We ran HSE06-D3(BJ)//r²SCAN+rVV10 on the reaction O-Ge(OEt)3* + H2O → O-Ge(OH)(OEt)2* + EtOH (co-reactant's ligand exchange; following O-H* + Ge(OEt)4 → O-Ge(OEt)3* + EtOH; the grafted Ge is bonded to one O of the surface) on α-cristobalite SiO2(101) with 4.9 single silanols per nm² (1.63 nm² cell) (remark: not checked against measurements) and found that its initial-state adsorption energy ΔE_ads (negative if energetically favourable) is -0.75 eV, its reaction energy after byproduct desorption, relative to the separated reactants is 0.33 eV, its reaction energy at the best site found, after byproduct desorption and relative to the separated reactants is 0.15 eV, its energy of the adsorbed products relative to the separated reactants, prior to desorption is -0.51 eV and its gaseous product desorption energy is 0.83 eV.